With DFT (r2SCAN), we obtain for β-Zn2V2O7 [C2/m] a shortest distance from V to its first shell of neighbours of 1.699 Å and a longest distance from V to its first shell of neighbours of 1.755 Å.
Calculations on monoclinic VSnSe₄ [P2/m] with rVV10 yield a shortest distance from V to its first shell of neighbours of 2.526 Å and a longest distance from V to its first shell of neighbours of 2.561 Å.
With DFT (PBEsol), we obtain for Ti3VC2N2 [Cm] a shortest distance from V to its first shell of neighbours of 2.037 Å and a longest distance from V to its first shell of neighbours of 2.137 Å.
Calculations on monoclinic HfTi₂VO₈ [P2] with DFT-LDA yield a shortest distance from V to its first shell of neighbours of 1.882 Å and a longest distance from V to its first shell of neighbours of 1.924 Å.
Calculations on monoclinic MoVSn₂Se₈ [Pm] with rev-vdW-DF2 yield a shortest distance from V to its first shell of neighbours of 2.449 Å and a longest distance from V to its first shell of neighbours of 2.608 Å.
Calculations on Cu2V2O7 [C2/m] with DFT (PBE) yield a shortest distance from V to its first shell of neighbours of 1.686 Å and a longest distance from V to its first shell of neighbours of 1.786 Å.
With PBE+D3(BJ), we obtain for monoclinic GaVS₂Se₂ [P2/m] a shortest distance from V to its first shell of neighbours of 2.344 Å and a longest distance from V to its first shell of neighbours of 2.485 Å.
With DFT (PBEsol), we obtain for monoclinic ScVAlAs [Pm] a shortest distance from V to its first shell of neighbours of 2.624 Å and a longest distance from V to its first shell of neighbours of 2.906 Å.
With PBE+D3(BJ), we obtain for monoclinic CrVS₄ [P2/m] a shortest distance from V to its first shell of neighbours of 2.321 Å and a longest distance from V to its first shell of neighbours of 2.340 Å.
With DFT (r2SCAN), we obtain for monoclinic TaVO₅ [P2₁/m] a shortest distance from V to its first shell of neighbours of 1.600 Å and a longest distance from V to its first shell of neighbours of 1.991 Å.
Calculations on monoclinic HfVO₄ [P2₁] with DFT (PBE) yield a shortest distance from V to its first shell of neighbours of 1.849 Å and a longest distance from V to its first shell of neighbours of 2.135 Å.
With PBE+D3(BJ), we obtain for monoclinic VSn₂S₂Se₄ [Cm] a shortest distance from V to its first shell of neighbours of 2.394 Å and a longest distance from V to its first shell of neighbours of 2.584 Å.
With DFT (r2SCAN), we obtain for monoclinic TaNbV₂O₁₀ [Pm] (-1.2% isotropic strain within the (100) plane) (remark: doubtful: two programs disagree under PBEsol) a shortest distance from V to its first shell of neighbours of 1.582 Å.